r2SCAN+rVV10 gives the ligand transfer O* + SO2Cl2 → O-SO2Cl* + Cl*, which hands Cl to a top W atom (originally bonded to 5 O) on pristine monoclinic WO3(001) (simulation cell with a 1.08 nm² cross-section parallel to the surface) a length of the newly formed Cl-W bond in the product of 2.39 Å and a length of the newly formed S-O bond in the product of 1.53 Å.